Computed values

Ba2AuO2Cl (R-3m) by HISS -> calculated band gap 4.02 eV
Sc2HfP2 (P4/mbm), (100) face, 13.8 Å film by DFT (PBEsol) -> calculated band gap 0.00 eV
CaFe2Si2 (I4/mmm), (101) face, 10.8 Å film by HSE06 hybrid DFT -> calculated band gap 0.00 eV
BaMgS2O8 (R-3) by RS-DDH -> calculated band gap 10.00 eV
KICl2 (C2/c) by HSE06 hybrid DFT -> calculated band gap 3.37 eV
CsPSSe2 (Immm), (110) face, 17.0 Å film by HISS -> calculated band gap 2.94 eV
CdZn4S2Te3 (R3m), (11-20) face, 4.2 Å film by HSE06 hybrid DFT -> calculated band gap 3.30 eV
ZrSnPtSe6 (Cm) by HSE06 hybrid DFT -> calculated band gap 1.31 eV